First-principles data

At the r2SCAN level, MnOSbSm (P4/nmm, no. 129) shows an electron density-of-states effective mass of 4.3 mₑ, an effective density of states in the conduction band at 300 K of 2.2e+20 cm⁻³, a CB1–CB2 separation within the CBM spin channel of 0.00 eV, an effective mass of holes of 0.51 mₑ, a density of states effective mass of holes of 3.0 mₑ and a NV (300 K) of 1.3e+20 cm⁻³.
At the r2SCAN level, Mg7Zn (I4/mmm) shows a density of states at the Fermi level of 0.38 per eV per atom.